Simulation summary

| Formula | Symmetry | System | Theory | Remark | Maximum zone-center phonon frequency (no LO-TO splitting) [cm-1] | measured |
|---|---|---|---|---|---|---|
| β-Sn | I4$_{1}$/amd | under uniaxial strain of -2.4% in the [110] direction | PET-OMAD-S (machine-learned potential) | without LO-TO splitting | 135 | unstrained Sn (β-Sn, I41/amd): highest zone-centre phonon 132.5 cm⁻¹ (Γ5 mode, neutron scattering) |
| GaScAu$_{2}$S$_{4}$ | P$\bar{3}$m1 | - | PBE | without LO-TO splitting | 410 | - |